DFT results

FeSbS (space group Pbca, #61) | DFT (r2SCAN) | electrons per atom (filled shells, S 3p): 4.4 | band centre from the valence band top (filled shells, S 3p): -4.87 eV
In₃AsTeSe₂ (space group Cm, #8) | r2SCAN+rVV10 | electrons per atom (filled shells, In 5s): 1.1 | band centre from the valence band top (filled shells, In 5s): -6.04 eV | electrons per atom (filled shells, In 5p): 1.6 | electrons per atom (filled shells, As 4s): 1.5 | band centre from the valence band top (filled shells, As 4s): -10.69 eV | electrons per atom (filled shells, As 4p): 3.8
Zn₆AuNi (space group C2/m, #12) | DFT (r2SCAN) | electrons per atom (filled shells, Ni 3d): 9.1 | band centre from the Fermi level (filled shells, Ni 3d): -1.53 eV | electrons per atom (filled shells, Au 5d): 9.8 | band centre from the Fermi level (filled shells, Au 5d): -5.34 eV | electrons per atom (filled shells, Zn 3d): 10 | band centre from the Fermi level (filled shells, Zn 3d): -7.80 eV
RuSrBa₂O₆ (space group Fm3̄m, #225) | DFT (r2SCAN) | electrons per atom (filled shells, Ba 5p): 5.9 | band centre from the Fermi level (filled shells, Ba 5p): -11.86 eV | electrons per atom (filled shells, Ru 4d): 5.3 | band centre from the Fermi level (filled shells, Ru 4d): -4.89 eV | electrons per atom (filled shells, O 2p): 5.1 | band centre from the Fermi level (filled shells, O 2p): -2.42 eV
Bi2O2Se (space group C2/c) | r2SCAN+rVV10 | electrons per atom (filled shells, Se 4p): 4.7 | band centre from the valence band top (filled shells, Se 4p): -1.52 eV
Mo₁₅In₂Se₁₉ (space group R3̄c, #167) | DFT (r2SCAN) | electrons per atom (filled shells, In 5s): 1.9 | band centre from the Fermi level (filled shells, In 5s): -3.52 eV | electrons per atom (filled shells, In 5p): 0.9 | electrons per atom (filled shells, Mo 4d): 5.2 | band centre from the Fermi level (filled shells, Mo 4d): -2.41 eV | electrons per atom (filled shells, Se 4p): 4.4
Ga₈Ni₆Si (space group R3̄, #148) | DFT (r2SCAN) | electrons per atom (filled shells, Ni 3d): 8.9 | band centre from the Fermi level (filled shells, Ni 3d): -2.48 eV | electrons per atom (filled shells, Ga 4s): 1.1 | band centre from the Fermi level (filled shells, Ga 4s): -7.38 eV | electrons per atom (filled shells, Ga 4p): 2.3 | band centre from the Fermi level (filled shells, Ga 4p): -4.37 eV
Cu₂PbTl₃F₉ (space group C2, #5) | r2SCAN+U | electrons per atom (filled shells, Tl 6s): 1.9 | band centre from the valence band top (filled shells, Tl 6s): -2.20 eV | electrons per atom (filled shells, Tl 6p): 0.5 | band centre from the valence band top (filled shells, Tl 6p): -3.09 eV | electrons per atom (filled shells, Pb 6s): 1.8 | band centre from the valence band top (filled shells, Pb 6s): -4.54 eV